{"formula": "zinc- and hafnium-codoped wurtzite AlN, with 16.7% and 16.7% of cation sites occupied, respectively", "case": "(0001) thin film, -1% epitaxial strain, one Al32Zn8Hf8N48 SQS supercell, lowest unconstrained path found for ferroelectric switching of 48 f.u.", "xc": "PBEsol", "remark": "not checked against measurements", "switching barrier [meV per formula unit]": 77.0}
{"formula": "ZrN", "sg": "Fm-3m", "case": "one P atom captured by the Zr monovacancy", "xc": "RPBE on rescaled r²SCAN geometries", "remark": "not checked against measurements", "log10 of the vacancies per host atom needed to trap half of the P (100 °C)": -33.3, "log10 of the vacancies per host atom needed to trap half of the P (400 °C)": -18.8, "log10 of the vacancies per host atom needed to trap half of the P (800 °C)": -12.0}
{"formula": "bare Cu(100)", "case": "Cl atom (bonded to 4 Cu of the surface) of reacted SiHCl3 (split into Cl2HSi (on Cu) and Cl (on Cu)), coverage 0.99 per nm²", "xc": "r²SCAN ΔSCF on r²SCAN+rVV10 geometries", "remark": "its lab check passed, but had no case like this; other products may be lower", "core-level Cl 2p3/2 binding energy (from the Fermi level, calibrated to one measured line) [eV]": 198.62}
{"formula": "low-density a-InGaZnO4 (ρ = 4.75 g/cm³)", "case": "In atom (with a share of the trapped electrons; neighbours O at 2.11, 2.15, 2.15 and 2.17 Å; nearest metal Ga at 3.03 Å; 2.01 Å from the defect) at an O vacancy (charge 0; the missing O was bonded to 2 In and 1 Ga; nearest metals Ga at 1.4 Å, In at 2.0 Å, In at 2.0 Å, Ga at 3.1 Å and Zn at 3.1 Å)", "xc": "HSE06 ΔSCF on r²SCAN geometries", "remark": "not checked against measurements; a learned potential made the glass", "core-level In 3d binding-energy shift (relative to its element's mean in the defect-free film) [eV]": -0.70}
{"formula": "amorphous In-Ga mixed oxide with a molar In-to-Ga ratio of 2:1", "case": "Ga atom (neighbours O at 1.89, 1.89, 1.94, 2.04 and 2.04 Å; nearest metal Ga at 3.08 Å; 3.77 Å from the defect) at interstitial H (charge +1; as a hydroxyl; nearest metals In at 2.6 Å, In at 2.8 Å, In at 2.8 Å, Ga at 3.3 Å and In at 3.6 Å)", "xc": "HSE06 ΔSCF on r²SCAN geometries", "remark": "not checked against measurements; a learned potential made the glass; without the cell's charged background, about 0.2 eV higher per unit of positive charge", "core-level Ga 2p binding-energy shift (relative to its element's mean in the defect-free film) [eV]": 0.11}
{"formula": "baddeleyite (ZrO2)", "case": "Ta_Zr defect, charge 0, spin 1/2, about C1 symmetry, nucleus: O with 1 Ta at 2.15 Å and 3 Zr at 2.18 to 2.29 Å, 2.15 Å from the atom with the most spin", "xc": "HSE06", "principal ¹⁷O hyperfine value (smallest in size) [MHz]": 5.30, "principal ¹⁷O hyperfine value (middle in size) [MHz]": 6.09, "principal ¹⁷O hyperfine value (largest in size) [MHz]": -6.47, "core-polarization part of the isotropic ¹⁷O hyperfine coupling [MHz]": 1.74}
{"formula": "Si-I", "case": "Au_Si–Cr_i center, charge 0, spin 3/2, about C3v symmetry, nucleus: Si with 4 Si at 2.32 to 2.42 Å and 1 Cr at 2.51 Å, 2.51 Å from the atom with the most spin, mean of 3 alike", "xc": "r²SCAN on HSE06 geometries", "remark": "may be spin-contaminated; sensitive to the k-mesh", "net spin on the atom (in its Voronoi cell) [electrons]": 0.079}
{"formula": "dissociation of adsorbed CH3CH2CH2CH2 into adsorbed CH3CH2CH2CH and H on Mo/Si-terminated tetragonal MoSi2(110)", "xc": "harmonic transition-state theory on rev-vdW-DF2", "remark": "this method missed its lab check on barriers", "log10 of the forward rate constant in s⁻¹ (200 °C)": 7.9, "log10 of the forward rate constant in s⁻¹ (300 °C)": 8.7, "log10 of the forward rate constant in s⁻¹ (400 °C)": 9.4, "log10 of the backward rate constant in s⁻¹ (300 °C, per site at unit coverages)": 6.7}
{"formula": "α-cristobalite SiO2(101) with a single-silanol density of 4.9 nm⁻²", "case": "band of the bend of OH bonded to Hf and Si (one mode per cell) at the reacting site before the step O-HfCl3* + O → O-HfOCl2* + Cl (earlier: HfCl4 binds at O-H and loses Cl as HCl), lateral cell size 1.6 nm²", "xc": "rev-vdW-DF2", "remark": "such values missed their lab check in r2SCAN+rVV10", "harmonic wavenumber [cm-1]": 1124}
{"formula": "diamond-cubic Ge", "case": "N_Ge–Si_Ge center, at the measured lattice, charge 0, spin 1/2, about Cs symmetry, nucleus: Si with 1 N at 1.80 Å and 3 Ge at 2.42 to 2.50 Å, part of the defect, 3.8 Å from the atom with the most spin", "xc": "r²SCAN on HSE06 geometries", "remark": "the isotropic part lacks core polarization", "isotropic ²⁹Si hyperfine coupling a [MHz]": -0.10, "axial ²⁹Si hyperfine coupling b (A∥ = a + 2b) [MHz]": -1.02}
{"formula": "a single Ag adatom at an A step (with a square microfacet) of Ti(0001)", "xc": "PBEsol", "remark": "the same calculation in r2SCAN+rVV10 missed its lab check on barriers", "hopping barrier on the upper terrace [eV]": 0.065, "hopping barrier along the step's foot [eV]": 0.224, "barrier for descending the step by a hop, from its upper edge [eV]": 0.641, "Ehrlich-Schwoebel barrier by a hop (descent saddle less terrace saddle) [eV]": 0.729, "barrier for descending the step by exchange, from its upper edge [eV]": 0.443, "Ehrlich-Schwoebel barrier by exchange (descent saddle less terrace saddle) [eV]": 0.531}
{"formula": "bare GaSb(110)", "case": "recoil ejection of Sb from the surface, kick along the outward normal to the Sb atom, which has 3 Sb-Ga bonds to the surface and is outermost, 1.58 nm² cell at 0 K", "xc": "PBEsol on r²SCAN geometries", "remark": "not checked against measurements", "frozen-atom removal energy (to take neutral Sb far away with every atom frozen) [eV]": 5.36}
{"formula": "amorphous In-Ga-Zn oxide (In:Ga:Zn = 10:1:1)", "case": "In atom (bonded to 5 O and 1 H; to 5 O without the defect; 2.31 Å from the defect) at an O vacancy holding two H (charge 0; as two H on metals; the missing O was bonded to 2 In and 1 Ga; nearest metals In at 1.8 Å, In at 2.1 Å, Ga at 2.9 Å, In at 3.2 Å and In at 3.5 Å)", "xc": "r2SCAN", "remark": "not checked against measurements; a learned potential made the glass; with the core hole its sign may differ", "initial-state In 1s binding-energy shift (relative to its element's mean in the defect-free film) [eV]": -0.11, "initial-state In 1s binding-energy shift (relative to the same atom without the defect) [eV]": -0.03}
{"formula": "amorphous Al2O3 on amorphous SiO2", "case": "Si atom (bonded to 4 O at 1.60 to 1.64 Å; 3.1 Å from the defect's centre; 4.9 Å into the amorphous SiO2 from the interface) at an O vacancy (charge +2; 3.1 Å into the amorphous SiO2 from the interface) in a stack", "xc": "r²SCAN ΔSCF on HSE06 geometries", "remark": "atoms' shifts narrowly missed their lab check; one small model of the interface; atoms move off their sites; the frozen core made Si's shifts 12% too large in test molecules; not converged with the cell's size", "core-level Si 2p binding-energy shift (relative to the same atom without the defect) [eV]": 1.11}
{"formula": "amorphous Al2O3 bearing 7.2 OH groups per square nanometer", "case": "O atom (bonded to C and Hf; O-C 1.41 Å, O-Hf 1.99 Å; one of 2 alike) of intact adsorbed Hf(OiPr)4, at a coverage of 0.45/nm²", "xc": "PBEsol ΔSCF on r²SCAN+rVV10 geometries", "remark": "its lab check passed, but had no case like this; one small patch, and a learned potential made the glass; the surface is metastable, as it has a lower form", "core-level O 1s binding energy (from the vacuum level of the adsorbate-free surface, calibrated to one measured line) [eV]": 535.41, "core-level O 1s binding-energy shift (relative to the substrate's own line) [eV]": -0.63}
{"formula": "the gas-phase dissociative electron attachment e⁻ + HfCl4(NCMe) → HfCl4⁻ + MeCN", "case": "NCMe: acetonitrile", "xc": "CCSD(T)//ωB97X-D3(BJ)", "remark": "not checked against measurements", "thermochemical threshold energy at 0 K [eV]": -0.40}